Simulation summary

With transition-state theory on optB88-vdW//r²SCAN+rVV10, we obtain for the reaction MoO2Cl2 → MoOCl2* + O* at a full inhibitor layer of methanethiol (bound by MeSH → CH3S* + ½ H2; 7.8 per nm²), less one molecule per cell, on bare Mo(110) (1.54 nm² cell, gas at 10 Pa) (remark: not checked against measurements; a higher saddle may lie on the way; the inhibitors move aside, over an unknown barrier; the product can fall back, so it assumes a further step that takes 1 s; with estimated vibrations) a log10 of the net rate per site in s⁻¹ at 250 °C, for this reaction in the absence of competing ones of 1.7, a log10 of the net rate per site in s⁻¹ at 400 °C, for this reaction in the absence of competing ones of 1.3 and a log10 of the net rate per site in s⁻¹ at 550 °C, for this reaction in the absence of competing ones of -0.2.

With r²SCAN+rVV10, we obtain for WF6 adsorbed on bare Ge(100), with buckled dimers (p(2×2)) (coverage 0.78 per nm², intact) (remark: this method missed its lab check; partly dissociated, with a bond stretched by over 18%) an adsorption energy (negative if bound) of -0.72 eV.